Calculated properties

According to r²SCAN+rVV10, Rb2PuCl6 (space group P63mc) has a theoretical density of 3.91 g/cc.